Calculated properties

| formula | case | functional | remark | partial charge of the attacked aluminum from Bader analysis [e] | net Bader charge on the departing O [e] |
|---|---|---|---|---|---|
| a-Al2SiO5 | reaction Al-O + NH3 → Al-NH2 + H-O of one molecule with one Al-O bond, at one 1.8 Å bond picked as typical, with the attacked Al bonded to 4 O, and the leaving O to 3 Al at angles of 123° and 127° to the bond, before the molecule comes | r2SCAN+rVV10 | a learned potential made the glass | 2.50 | -1.66 |